Calculated properties

| formula | symmetry | system | measured | functional | remark | result |
|---|---|---|---|---|---|---|
| ordered W0.75Mo0.25(100) surface | P4/nmm | 9.4 Å thick layer | - | GGA-PBEsol | - | N(E) within ~0.2 eV of EF 1.038 states/eV per atom |
| ordered TaWSe3.5Te0.5 | Pm | neutral native selenium interstitial, 24-atom cell, chemical potentials of the pure elements | - | PET-OMAD-S (machine-learned potential) | doubtful: it includes the strain energy of another functional's geometry | formation energy 2.4 eV |
| AlCoFe4(101) surface | P4/mmm | 10.7 Å thick layer | - | PET-OMat-S (machine-learned potential) | - | E_surf 2.3 J m⁻² |
| InMgCa | P-62m | - | - | vdW-DF2 | doubtful | N(E) within ~0.2 eV of EF 0.594 states/eV per atom |
| Y2TaPt4Ge3 | C222 | Cu substituting for Pt (site 3 of 3), 1 in 12 | - | PET-OMat-S (machine-learned potential) | - | substitution energy 1.6 eV |
| PtRu | C2/m | nickel replacing platinum, substituted fraction x = 1/18 | - | GGA-PBEsol | - | substitution energy 0.1 eV |
| CoRu2Sc3(110) surface | P4/mmm | 8.9 Å thick layer | - | vdW-DF3-opt1 | - | work function Φ 4.2 eV |
| Sc2As(001) surface | P4/nmm | 22.3 Å thick layer | - | GGA-PBEsol | - | work function Φ 2.7 eV |
| Fe2TmSi2 | I4/mmm | - | - | HSE06 | - | N(E) within ~0.2 eV of EF 0.205 states/eV per atom; spin polarization near the Fermi level 2.83 %; largest local spin magnetic moment μ_spin 1.970 μB |
| Al2GaAs2Sb | Imm2 | - | - | HSE06 | - | lattice parameter along the a axis 4.131 Å; unit cell dimension b 12.39 Å; c-axis lattice parameter 5.831 Å; ρ 4.399 g/cc; average nearest-neighbor distance ⟨dNN⟩ 2.491 Å; closest atom–atom distance 2.465 Å |
| NiPtHf2Si2(11-20) surface | R3m | 8.3 Å thick layer | - | LDA | - | CBM depth below vacuum 4.2 eV |
| orthorhombic indium monosulfide | Pnnm | chromium replacing sulfur, substituted fraction x = 1/16 | undoped InS (β, orthorhombic, Pnnm): band gap = 2.07 eV (indirect) | HSE06 | - | computed widest gap in the density of states around EF 0.329 eV; computed HOMO-LUMO energy gap ΔEHL 0.157 eV; total magnetic moment per cell 4 μB; largest local spin magnetic moment μ_spin 3.945 μB |
| Al2Ga4N3As2P | R3 | - | - | GGA-PBEsol | - | computed E_gap 0.0 eV |
| Ta2Co2AlSb | I-42d | (110) surface, 10.2 Å film | - | HSEsol+SOC | - | CBM depth below vacuum 4.3 eV |
| MgCa5 | P-62m | neutral magnesium monovacancy, supercell of 36 atoms, under calcium-rich conditions | - | r²SCAN | - | formation energy 1.4 eV |
| NdRbS2 | R-3m | - | - | r²SCAN | - | magnetic moment per atom 0.8 μ_B/atom |
| Pd5HgAs | P4/mmm | - | - | r²SCAN | - | lattice parameter along the a axis 4.022 Å; c-axis lattice parameter 7.054 Å |
| ZnRu2Cr(110) surface | P4/mmm | 4.1 Å thick layer | - | r²SCAN | - | average nearest-neighbor distance ⟨dNN⟩ 2.384 Å; geometric slab thickness excluding atomic radii 2.446 Å; closest atom–atom distance 2.302 Å |
| SnGe6STe6 | Cm | - | - | GGA-PBEsol | - | computed widest gap in the density of states around EF 0.422 eV; computed HOMO-LUMO energy gap ΔEHL 0.422 eV |
| Ir2FeCr | Pmm2 | tungsten replacing chromium, substituted fraction x = 1/8 | - | LDA | doubtful | N(E) within ~0.4 eV of EF 1.027 states/eV per atom; spin polarization near the Fermi level -3.74 %; total magnetic moment per cell 7.797 μB; largest local spin magnetic moment μ_spin 2.052 μB |
| Ag2SiSe3(010) surface | P2_1/c | 6.9 Å thick layer | - | r²SCAN | - | IP 5.7 eV |
| ReUB4 | Cmmm | - | - | HSE06 | - | N(E) within ~0.4 eV of EF 0.393 states/eV per atom |
| Ni4Co4Mn | - | (100) surface slab, ≈11-Å-thick layer, indices in the ordered crystal's lattice basis | - | r²SCAN | - | work function Φ 4.4 eV |
| PdMgF6 | R-3 | sodium replacing magnesium, substituted fraction x = 1/4 | - | r2SCANh | - | computed widest gap in the density of states around EF 2.684 eV; computed HOMO-LUMO energy gap ΔEHL 0.000 eV; total magnetic moment per cell 1 μB; largest local spin magnetic moment μ_spin 0.128 μB |